First-principles data

We ran DFT-r2SCAN on Mg3ZrZn4 [P4/mmm] and found that its mean Mg Bader volume is 6.3 Å³, its mean Zr Bader volume is 17.3 Å³ and its mean Zn Bader volume is 25.7 Å³. When TaNi9Sb2 [P4/mmm] is calculated with DFT-r2SCAN, the mean Ta Bader volume is 12.4 Å³, the mean Ni Bader volume is 11.5 Å³ and the mean Sb Bader volume is 16.6 Å³. We ran DFT-r2SCAN on hexagonal Cr3GeC2 [P6_3/mmc, No. 194] and found that its mean Cr Bader volume is 8.7 Å³, its mean Ge Bader volume is 18.6 Å³ and its mean C Bader volume is 10.3 Å³. When Tl3BeCl5 [I4/mcm] is calculated with r2SCAN+rVV10, the mean Tl Bader volume is 29.3 Å³, the mean Be Bader volume is 1.8 Å³ and the mean Cl Bader volume is 29.0 Å³. When monoclinic Y8Ni2S [C2/m, No. 12] is calculated with DFT-r2SCAN, the mean Y Bader volume is 25.3 Å³, the mean Ni Bader volume is 33.8 Å³ and the mean S Bader volume is 27.0 Å³. We ran DFT-r2SCAN on orthorhombic La6Ag5Zn [Immm, No. 71] and found that its mean La Bader volume is 25.1 Å³, its mean Ag Bader volume is 30.6 Å³ and its mean Zn Bader volume is 27.9 Å³. When monoclinic InZrF5 [P2_1/c, No. 14] is calculated with DFT-r2SCAN, the mean In Bader volume is 29.0 Å³, the mean Zr Bader volume is 9.3 Å³ and the mean F Bader volume is 13.6 Å³. When Ba4Sb2SiSe11 [Cmc21] is calculated with r2SCAN+rVV10, the mean Ba Bader volume is 27.5 Å³, the mean Sb Bader volume is 24.7 Å³, the mean Si Bader volume is 8.0 Å³ and the mean Se Bader volume is 33.0 Å³. When Zn4In2Ga5 [C2/m] is calculated with DFT-r2SCAN, the mean Zn Bader volume is 16.2 Å³, the mean In Bader volume is 23.6 Å³ and the mean Ga Bader volume is 19.3 Å³. When monoclinic NiPd3Cu6 [P2_1/m, No. 11] is calculated with DFT-r2SCAN, the mean Ni Bader volume is 11.4 Å³, the mean Pd Bader volume is 15.5 Å³ and the mean Cu Bader volume is 11.0 Å³. When tetragonal Pt5CuSi [P4/mmm, No. 123] is calculated with DFT-r2SCAN, the mean Pt Bader volume is 17.5 Å³, the mean Cu Bader volume is 10.3 Å³ and the mean Si Bader volume is 7.1 Å³. When Ca3Rh2Ge2 [Pbcm] is calculated with DFT-r2SCAN, the mean Ca Bader volume is 14.4 Å³, the mean Rh Bader volume is 26.2 Å³ and the mean Ge Bader volume is 27.3 Å³. When cubic In3GaBi4 [P-43m, No. 215] is calculated with r2SCAN+rVV10, the mean In Bader volume is 27.0 Å³, the mean Ga Bader volume is 23.5 Å³ and the mean Bi Bader volume is 38.6 Å³. We ran DFT-r2SCAN on TbRe2 [P63/mmc] and found that its mean Tb Bader volume is 15.4 Å³ and its mean Re Bader volume is 20.2 Å³. When Cd4SeS3 [Pmn21] is calculated with r2SCAN+rVV10, the mean Cd Bader volume is 20.9 Å³, the mean Se Bader volume is 34.1 Å³ and the mean S Bader volume is 29.8 Å³. We ran DFT-r2SCAN on tetragonal MgHf4Ir5 [P4/mmm, No. 123] and found that its mean Mg Bader volume is 5.2 Å³, its mean Hf Bader volume is 12.1 Å³ and its mean Ir Bader volume is 23.2 Å³. When Hf2CN [P4/mmm] is calculated with DFT-r2SCAN, the mean Hf Bader volume is 11.0 Å³, the mean C Bader volume is 13.7 Å³ and the mean N Bader volume is 12.4 Å³. When monoclinic Ag2HfF6 [C2/c, No. 15] is calculated with DFT-r2SCAN, the mean Ag Bader volume is 18.2 Å³, the mean Hf Bader volume is 9.1 Å³ and the mean F Bader volume is 11.9 Å³. We ran r2SCAN+rVV10 on (N2H5)4(P4O12) [P-1] and found that its mean P Bader volume is 3.0 Å³, its mean O Bader volume is 17.1 Å³, its mean N Bader volume is 13.6 Å³ and its mean H Bader volume is 2.8 Å³. We ran DFT-r2SCAN on monoclinic MgNi3As2 [C2/m, No. 12] and found that its mean Mg Bader volume is 5.8 Å³, its mean Ni Bader volume is 12.7 Å³ and its mean As Bader volume is 19.2 Å³. We ran r2SCAN+rVV10 on monoclinic GaHfCl5 [C2/c, No. 15] and found that its mean Ga Bader volume is 25.0 Å³, its mean Hf Bader volume is 11.6 Å³ and its mean Cl Bader volume is 31.6 Å³. When cubic MgRhPtIn [F-43m, No. 216] is calculated with DFT-r2SCAN, the mean Mg Bader volume is 5.2 Å³, the mean Rh Bader volume is 20.2 Å³, the mean Pt Bader volume is 23.7 Å³ and the mean In Bader volume is 15.0 Å³. We ran DFT-r2SCAN on tetragonal ZrCuSiP [P4/nmm, No. 129] and found that its mean Zr Bader volume is 13.3 Å³, its mean Cu Bader volume is 11.2 Å³, its mean Si Bader volume is 17.8 Å³ and its mean P Bader volume is 18.5 Å³. When triclinic CuC10O2N2H8S2 [P-1, No. 2] is calculated with r2SCAN+rVV10, the mean N Bader volume is 9.2 Å³, the mean H Bader volume is 6.1 Å³, the mean Cu Bader volume is 12.0 Å³, the mean C Bader volume is 10.2 Å³, the mean O Bader volume is 14.0 Å³ and the mean S Bader volume is 27.3 Å³. When tetragonal Mg4Pt15Sn [P4/mmm, No. 123] is calculated with DFT-r2SCAN, the mean Mg Bader volume is 4.9 Å³, the mean Pt Bader volume is 18.3 Å³ and the mean Sn Bader volume is 13.4 Å³. When triclinic Dy2CuGe4O12 [P-1, No. 2] is calculated with r2SCAN+U, the mean Dy Bader volume is 13.5 Å³, the mean Cu Bader volume is 10.5 Å³, the mean Ge Bader volume is 7.8 Å³ and the mean O Bader volume is 15.1 Å³. We ran DFT-r2SCAN on Li3TbAs2 [P-3m1] and found that its mean Li Bader volume is 3.5 Å³, its mean Tb Bader volume is 17.8 Å³ and its mean As Bader volume is 38.3 Å³. We ran DFT-r2SCAN on tetragonal La2Au4AlSi3 [P-4m2, No. 115] and found that its mean La Bader volume is 21.4 Å³, its mean Au Bader volume is 25.1 Å³, its mean Al Bader volume is 8.2 Å³ and its mean Si Bader volume is 15.6 Å³. When triclinic CuMoO4 [P-1, No. 2] is calculated with r2SCAN+U, the mean Cu Bader volume is 9.3 Å³, the mean Mo Bader volume is 9.5 Å³ and the mean O Bader volume is 14.1 Å³. When CsBr2F [P4/mmm] is calculated with r2SCAN+rVV10, the mean Cs Bader volume is 35.9 Å³, the mean Br Bader volume is 36.3 Å³ and the mean F Bader volume is 14.4 Å³. We ran r2SCAN+rVV10 on Fr5AgPoO2 [P4/mmm] and found that its mean Fr Bader volume is 43.4 Å³, its mean Ag Bader volume is 32.6 Å³, its mean Po Bader volume is 64.8 Å³ and its mean O Bader volume is 16.9 Å³. When rhombohedral Tl2ZnSnF6 [R-3, No. 148] is calculated with DFT-r2SCAN, the mean Tl Bader volume is 27.6 Å³, the mean Zn Bader volume is 8.5 Å³, the mean Sn Bader volume is 18.0 Å³ and the mean F Bader volume is 14.2 Å³.